surface step Rh(CF3C(O)CC(CF3)O)(CO)2* → Rh(CO)2* + CF3C(O)CC(CF3)O* on the Rh(211) surface by rev-vdW-DF2 (remark: this method missed its lab check; the barrier may be too low, as DFT didn't follow the whole path) -> forward barrier Ea,fwd, referenced to the adsorbed reactant 0.77 eV